Task: estimate the HSE06 ΔSCF on r2SCAN geometries result for the Ca–F complex (Ca_{Ga}–F_{N}) in gallium nitride (charge -1, atom: N with 3 Ga at 1.87 to 1.90 Å and 1 Ca at 2.26 Å, 2.3 Å from the defect) (remark: such values missed their lab check).
Answer: N 1s BE shift vs. pristine crystal -1.33 eV

Task: estimate the HSE06 ΔSCF result for an N atom (bonded to 3 Si at 1.66 to 1.83 Å; 3.4 Å from the defect's centre; 2.5 Å into the amorphous Si3N4 from the interface) at an N vacancy (charge +1; 3.2 Å into the amorphous Si3N4 from the interface) in a stack of (001)Si/Si3N4 structure (remark: atoms' shifts narrowly missed their lab check; one small model of the interface).
Answer: N 1s binding energy shift relative to the average inside the defect-free amorphous Si3N4 0.74 eV

Task: estimate the PBEsol ΔSCF on r2SCAN+rVV10 geometries result for an N atom (bonded to 2 C and Zr, and to Zr of the surface; one of 2 alike) of intact adsorbed Zr(NEtMe)4 on bare monoclinic ZrO2(-111) (coverage 0.75 per nm²) (remark: not checked against measurements).
Answer: ΔE_B(N 1s) relative to N bound to 2 C and Zr in TEMAZr vapor -0.14 eV

Task: estimate the PBEsol ΔSCF on HSE06 geometries result for an N atom (bonded to 3 Si at 1.72 to 1.79 Å; 3.2 Å from the defect's centre; 0.9 Å into the amorphous SiO2 from the interface) at an N vacancy with added Cl (charge +2; 1.9 Å into the amorphous SiO2 from the interface) in a stack of SiO2/Si3N4 (remark: atoms' shifts narrowly missed their lab check; one small model of the interface; atoms move off their sites).
Answer: N 1s core-level shift (CLS) referenced to the same atom in the defect-free cell 1.75 eV, initial-state contribution to the N 1s core-level shift relative to the same atom without the defect 1.85 eV and final-state contribution to the N 1s core-level shift relative to the same atom without the defect -0.10 eV